Simulation summary

PBE+D3(BJ) run on AlBNP in P3m1 finished: volume = 13.4 Å³ per atom